monoclinic Ti₂SSe₃ (Pm), +3% uniaxial strain along [100]; HSE06+D3(BJ); cell volume per atom 20.2 Å^3/atom